DFT results

Crystal & Space group & Functional & Remark & top zone-centre optical mode [cm-1] \\
\hline
Fe8Al & I4/mmm & PET-OMat-S (machine-learned potential) & without LO-TO splitting & 330 \\